Computed values

At the AM05 level, brannerite-type V<sub>2</sub>CdO<sub>6</sub> (+3% biaxial strain in the (010) plane) shows a hole mass (harmonic mean over directions) of 1.275 m_e, an energy relative to the unstrained cell of 7.307 meV/atom and a mean in-plane stress, positive in tension of 2.822 GPa.
According to DFT (PBE), ordered MgZr<sub>0.5</sub>Ti<sub>0.5</sub>O<sub>3</sub> (Amm2) (remark: doubtful) has a hole mass (harmonic mean over directions) of 1.610 m_e.